DFT results

Task: estimate the DFT-PBEsol result for a wurtzite mercury telluride(11-20) slab (P63mc, No. 186) (11.5 Å thick layer).
Answer: CBM depth below vacuum 4.33 eV
As measured, HgTe (F-43m) has an electron affinity of 5.5 eV.

Q: What does DFT-PBEsol give for the hafnium arsenide Hf3As2 (C2/m, No. 12)?
A: The average distance between Hf and its 8 nearest neighbours is 2.879 Å.

Q: What does DFT-PBE give for an orthorhombic tungsten diphosphide(010) slab (11.1 Å thick layer)?
A: The average DOS within approximately ±0.2 eV of the Fermi level is 0.375 states/eV per atom.

Q: What does DFT-PBE give for CoCuSbAs (P3m1, No. 156)?
A: The average DOS within approximately ±0.2 eV of the Fermi level is 0.666 states/eV per atom and the average band velocity magnitude at E_F is 4.465 10⁵ m/s.

Q: What does r2SCAN+rVV10 give for an intermetallic Cu3Ni(111) slab (Pm-3m, No. 221) (8.2 Å thick layer) (remark: doubtful: it includes the strain energy of another functional's geometry)?
A: The surface energy is 2.02 J m⁻².

Q: What does DFT-PBE give for Y2Re4Si2BC (C2/m, No. 12) (remark: doubtful: the cell and its end members may not have kept one structure)?
A: The ΔH_mix relative to YRe2SiC (Cmcm) and YRe2SiB (Cmcm) is -12.96 meV per atom.

Q: What does DFT-PBE give for the (010) surface of Nb2GeS (Imm2) (5.2 Å film) (remark: doubtful: it includes the strain energy of another functional's geometry)?
A: The surface energy is 1.93 J m⁻².

Task: estimate the r2SCAN+D3(BJ)-ATM result for a neutral Rh vacancy in B2 ScRh (Pm-3m) (32-atom cell, Rh-rich).
Answer: E_form 2.61 eV

Task: estimate the AM05 result for a neutral germanium-on-rhodium antisite in MnP-type rhodium germanide (32-atom cell, Ge-rich growth conditions) (remark: doubtful: it includes the strain energy of another functional's geometry).
Answer: E_form 0.40 eV

Task: estimate the DFT-PBEsol result for the (100) surface of VWN2 (Imm2) (5.6 Å film).
Answer: surface energy 2.99 J m⁻²

Q: What does DFT-PBEsol give for a neutral oxygen vacancy in delafossite PdCoO2 (calculated in a cell of 28 atoms)?
A: The average DOS within approximately ±0.4 eV of the Fermi level is 0.419 states/eV per atom.

Task: estimate the DFT-PBE result for Ta2Ti2P3N (I4/mmm).
Answer: average DOS within approximately ±0.4 eV of the Fermi level 0.681 states/eV per atom

Task: estimate the rev-vdW-DF2 result for neutral copper in an interstitial position in TiSnS2Se2 (P3m1, No. 156) (24-atom cell, chemical potentials of the pure elements).
Answer: E_form -0.15 eV

Task: estimate the optB88-vdW result for a two-dimensional crystal of ZrTe2 (zirconium ditelluride) (P-3m1, No. 164) (4-layer-thick film).
Answer: work function 5.11 eV

Q: What does DFT-PBEsol give for a (010) film of NiSi2P3 (about 11 Å thick (on the ordered crystal's own axes))?
A: The average DOS within approximately ±0.2 eV of the Fermi level is 0.437 states/eV per atom.

Q: What does DFT-PBE give for LiI (Fm-3m)?
A: The calculated E_g is 4.26 eV.
Experimentally, LiI (Fm-3m) has a band gap of 6.1 eV (rock salt, mostly low-temperature values).